DFT results

## W-Mo-Ru compound WMoRu2 (P4/mmm)
SevenNet-l3i5 (machine-learned potential) results
bulk modulus K: 271 GPa

## Sc2InTe (scandium indium telluride) (R3m)
PET-OMAD-S (machine-learned potential) results
bulk modulus K: 64 GPa

## V3CdN2 (vanadium cadmium nitride) (P63/mmc)
SevenNet-0 (machine-learned potential) results
bulk modulus K: 132 GPa

## W-Mg compound WMg6 (Fm-3m)
GGA-PBEsol results
bulk modulus K: 56 GPa

## Pt-Cu compound Pt4Cu3 (I4/mmm)
EAM (force field) results
bulk modulus K: 195 GPa

## Mg-Ta-Pd-Pt compound Mg4Ta2Pd3Pt3 (P4/mmm)
HSE12s results
bulk modulus K: 141 GPa

## LaPd6As (lanthanum palladium arsenide) (P4/mmm)
GGA-PBEsol results
bulk modulus K: 148 GPa

## Sc4CoPd2Zn (R-3m)
r2SCAN meta-GGA results
bulk modulus K: 110 GPa

## RbCoGaF6 (rubidium cobalt gallium fluoride) (P-31c)
MACE-MPA-0 (machine-learned potential) results
bulk modulus K: 32 GPa

## SrPbMgH6 (strontium lead magnesium hydride) (P3m1), on the lattice of BaSrMgH6
GGA-PBEsol results
bulk modulus K: 26 GPa

## Hf3Cr2C2N3 (I4mm)
PET-OMat-S (machine-learned potential) results
bulk modulus K: 232 GPa

## Ba2Zr2O5 (barium zirconium oxide) (P4/mmm)
GGA-PBEsol results
bulk modulus K: 118 GPa

## Ba4SiGe3 (Cm)
r2SCAN meta-GGA results
bulk modulus K: 33 GPa

## FePdNi6 (P-6m2)
PET-OMat-S (machine-learned potential) results
bulk modulus K: 181 GPa

## LaCuO3 (lanthanum copper oxide) (Ama2)
SevenNet-l3i5 (machine-learned potential) results
bulk modulus K: 112 GPa

## Mg3Hg3S4Se2 (P3m1)
r2SCAN meta-GGA results
bulk modulus K: 55 GPa